Relaxed structures from a DFT study of the gas-phase oxidative addition Rh(CH2CHCH2)(CO)2 + CH3CH2I → Rh(CH2CHCH2)(C2H5)I(CO)2

They can include metastable forms and fragments. Learned potentials proposed many of the starting structures.

A free molecule (7 C, 10 H, 1 I, 2 O and 1 Rh atoms, singlet), relaxed in ωB97X-D3(BJ):
21
pbc="F F F"
Rh -0.427 -0.347 -0.715
C 1.399 0.545 -0.142
H 2.109 0.388 -0.969
H 1.224 1.631 -0.082
C 2.012 0.018 1.149
H 2.243 -1.057 1.088
H 1.357 0.16 2.023
H 2.959 0.541 1.371
C -1.312 -0.608 1.275
H -2.233 -1.143 1.034
H -0.71 -1.023 2.088
C -1.178 0.768 0.987
H -0.408 1.335 1.518
C -1.725 1.33 -0.189
H -1.423 2.347 -0.453
H -2.692 0.997 -0.573
C -0.094 0.276 -2.516
O 0.074 0.655 -3.57
C 0.455 -2.07 -0.755
O 0.946 -3.091 -0.768
I -2.574 -1.653 -1.802
